Computed values

Formula; Space group; Functional; Result
BaSnSi3O9; No. 188; r²SCAN; "mean vibrational wavenumber of the Ba sublattice 85 1/cm; mean vibrational wavenumber of the Sn sublattice 219 1/cm; mean vibrational wavenumber of the Si sublattice 597 1/cm; mean vibrational wavenumber of the O sublattice 509 1/cm"
Ba(ClO3)2; No. 43; r²SCAN; "mean vibrational wavenumber of the Ba sublattice 93 1/cm; mean vibrational wavenumber of the Cl sublattice 483 1/cm; mean vibrational wavenumber of the O sublattice 413 1/cm"
Ca6HfO8; No. 225; r²SCAN; "mean vibrational wavenumber of the Ca sublattice 234 1/cm; mean vibrational wavenumber of the Hf sublattice 164 1/cm; mean vibrational wavenumber of the O sublattice 384 1/cm"
Ba3AgUS6; No. 167; r2SCAN+rVV10; "mean vibrational wavenumber of the Ag sublattice 36 1/cm; mean vibrational wavenumber of the Ba sublattice 88 1/cm; mean vibrational wavenumber of the U sublattice 120 1/cm; mean vibrational wavenumber of the S sublattice 200 1/cm"
aravaipaite (Pb3AlF9·H2O); No. 2; r²SCAN; "mean vibrational wavenumber of the Pb sublattice 75 1/cm; mean vibrational wavenumber of the Al sublattice 451 1/cm; mean vibrational wavenumber of the O sublattice 393 1/cm; mean vibrational wavenumber of the H sublattice 1698 1/cm; mean vibrational wavenumber of the F sublattice 259 1/cm"
L10 TiGa; P4/mmm; r²SCAN; "mean vibrational wavenumber of the Ti sublattice 226 1/cm; mean vibrational wavenumber of the Ga sublattice 165 1/cm"
Y2(CN2)3; No. 167; r²SCAN; "mean vibrational wavenumber of the Y sublattice 176 1/cm; mean vibrational wavenumber of the C sublattice 863 1/cm; mean vibrational wavenumber of the N sublattice 574 1/cm"
RbPd2F5; No. 74; r²SCAN; "mean vibrational wavenumber of the Rb sublattice 69 1/cm; mean vibrational wavenumber of the Pd sublattice 175 1/cm; mean vibrational wavenumber of the F sublattice 283 1/cm"
InF2; No. 15; r²SCAN; "mean vibrational wavenumber of the In sublattice 124 1/cm; mean vibrational wavenumber of the F sublattice 252 1/cm"
ZnCoTeO6; No. 163; r2SCAN+U; "mean vibrational wavenumber of the Zn sublattice 145 1/cm; mean vibrational wavenumber of the Co sublattice 344 1/cm; mean vibrational wavenumber of the Te sublattice 241 1/cm; mean vibrational wavenumber of the O sublattice 481 1/cm"
Cs2HgSe2; Pbam; r2SCAN+rVV10; "mean vibrational wavenumber of the Cs sublattice 55 1/cm; mean vibrational wavenumber of the Hg sublattice 72 1/cm; mean vibrational wavenumber of the Se sublattice 114 1/cm"
SrMgAsF; No. 129; r²SCAN; "mean vibrational wavenumber of the Sr sublattice 118 1/cm; mean vibrational wavenumber of the Mg sublattice 259 1/cm; mean vibrational wavenumber of the As sublattice 145 1/cm; mean vibrational wavenumber of the F sublattice 240 1/cm"
MnGa2Se4; No. 121; r²SCAN; "mean vibrational wavenumber of the Mn sublattice 164 1/cm; mean vibrational wavenumber of the Ga sublattice 173 1/cm; mean vibrational wavenumber of the Se sublattice 148 1/cm"
Li(O2)4; No. 166; r²SCAN; "mean vibrational wavenumber of the Li sublattice 278 1/cm; mean vibrational wavenumber of the O sublattice 368 1/cm"
Cu2MgSnSe4; I-42m; r²SCAN; "mean vibrational wavenumber of the Cu sublattice 113 1/cm; mean vibrational wavenumber of the Mg sublattice 240 1/cm; mean vibrational wavenumber of the Sn sublattice 138 1/cm; mean vibrational wavenumber of the Se sublattice 149 1/cm"
Zr8C5N3; No. 166; r²SCAN; "mean vibrational wavenumber of the Zr sublattice 207 1/cm; mean vibrational wavenumber of the C sublattice 545 1/cm; mean vibrational wavenumber of the N sublattice 448 1/cm"
Mg4TeSe3; R3m; r2SCAN+rVV10; "mean vibrational wavenumber of the Mg sublattice 243 1/cm; mean vibrational wavenumber of the Te sublattice 99 1/cm; mean vibrational wavenumber of the Se sublattice 132 1/cm"
NiPt2O6; No. 162; r2SCAN+U; "mean vibrational wavenumber of the Ni sublattice 194 1/cm; mean vibrational wavenumber of the Pt sublattice 198 1/cm; mean vibrational wavenumber of the O sublattice 482 1/cm"
Dy2HfS5; No. 62; r²SCAN; "mean vibrational wavenumber of the Dy sublattice 104 1/cm; mean vibrational wavenumber of the Hf sublattice 121 1/cm; mean vibrational wavenumber of the S sublattice 253 1/cm"
AlSb; No. 216; r2SCAN+rVV10; "mean vibrational wavenumber of the Al sublattice 278 1/cm; mean vibrational wavenumber of the Sb sublattice 121 1/cm"
FeS2O6; No. 2; r2SCAN+U; "mean vibrational wavenumber of the Fe sublattice 192 1/cm; mean vibrational wavenumber of the S sublattice 569 1/cm; mean vibrational wavenumber of the O sublattice 491 1/cm"
BiSc(BO3)2; No. 148; r²SCAN; "mean vibrational wavenumber of the Bi sublattice 93 1/cm; mean vibrational wavenumber of the Sc sublattice 279 1/cm; mean vibrational wavenumber of the B sublattice 887 1/cm; mean vibrational wavenumber of the O sublattice 470 1/cm"
ordered Cd0.5Zn0.5Te; No. 115; r2SCAN+rVV10; "mean vibrational wavenumber of the Cd sublattice 99 1/cm; mean vibrational wavenumber of the Zn sublattice 133 1/cm; mean vibrational wavenumber of the Te sublattice 112 1/cm"
filled skutterudite LaRu4As12; No. 204; r²SCAN; "mean vibrational wavenumber of the La sublattice 76 1/cm; mean vibrational wavenumber of the Ru sublattice 199 1/cm; mean vibrational wavenumber of the As sublattice 189 1/cm"